At the PET-OMat-S (machine-learned potential) level, MgCd2S2Te (No. 156) shows a C44 of 11.08 GPa, a ν_VRH of 0.356, an isotropic aggregate VP of 3.839 km s⁻¹, a polycrystalline shear wave velocity of 1.814 km s⁻¹ and a Debye temperature derived from elastic moduli of 199.3 K.
According to PET-OMAD-S (machine-learned potential), B3PAsSb (No. 156) has a C44 of 85.74 GPa, a ν_VRH of 0.202, a theoretical Vickers hardness (Hv, empirical model) of 14.56 GPa, an isotropic aggregate VP of 7.156 km s⁻¹, a polycrystalline shear wave velocity of 4.372 km s⁻¹ and a Debye temperature derived from elastic moduli of 592.7 K.
According to MACE-MPA-0 (machine-learned potential), ordered CdS0.8Te0.2 (No. 160) has a C44 of 12.10 GPa, a ν_VRH of 0.363, an isotropic aggregate VP of 3.624 km s⁻¹, a polycrystalline shear wave velocity of 1.682 km s⁻¹ and a Debye temperature derived from elastic moduli of 185.2 K.
According to PET-OMat-S (machine-learned potential), AgY3Mg3Si2 (No. 189) has a C44 of 60.30 GPa, a ν_VRH of 0.220, an isotropic aggregate VP of 5.584 km s⁻¹, a polycrystalline shear wave velocity of 3.347 km s⁻¹ and a Debye temperature derived from elastic moduli of 393.5 K.
At the GGA-PBEsol level, Bi2Ba5O2 (No. 123) shows a C44 of 15.82 GPa and a ν_VRH of 0.325.
According to MACE-MPA-0 (machine-learned potential), La2CuAgGe2 (P-6m2) has a C44 of 33.99 GPa, a ν_VRH of 0.276, an isotropic aggregate VP of 3.931 km s⁻¹, a polycrystalline shear wave velocity of 2.187 km s⁻¹ and a Debye temperature derived from elastic moduli of 252.8 K.
According to PET-OMat-S (machine-learned potential), PtV4 (No. 166) has a C44 of 88.29 GPa, a ν_VRH of 0.343, an isotropic aggregate VP of 5.548 km s⁻¹, a polycrystalline shear wave velocity of 2.712 km s⁻¹ and a Debye temperature derived from elastic moduli of 378.7 K.
According to PET-OMat-S (machine-learned potential), RuZrHf2N4 (No. 99) has a C44 of 105.2 GPa, a ν_VRH of 0.279, an isotropic aggregate VP of 6.116 km s⁻¹, a polycrystalline shear wave velocity of 3.385 km s⁻¹ and a Debye temperature derived from elastic moduli of 497.8 K.
According to MACE-MPA-0+D3(BJ) (machine-learned potential), TaZrScO6 (No. 102) has a C44 of 87.89 GPa, a ν_VRH of 0.307, an isotropic aggregate VP of 7.188 km s⁻¹, a polycrystalline shear wave velocity of 3.793 km s⁻¹ and a Debye temperature derived from elastic moduli of 545.6 K.
According to SevenNet-l3i5 (machine-learned potential), GaCo3Mg2 (No. 166) has a C44 of 36.87 GPa, a ν_VRH of 0.329, an isotropic aggregate VP of 5.206 km s⁻¹, a polycrystalline shear wave velocity of 2.627 km s⁻¹ and a Debye temperature derived from elastic moduli of 363.6 K.
According to vdW-DF-cx, SnAgSc2 (No. 225) has a C44 of 58.38 GPa and a ν_VRH of 0.336.
At the AM05 level, MgHfNi2 (Fm-3m) shows a C44 of 72.74 GPa, a ν_VRH of 0.312, an isotropic aggregate VP of 4.833 km s⁻¹, a polycrystalline shear wave velocity of 2.524 km s⁻¹ and a Debye temperature derived from elastic moduli of 345.3 K.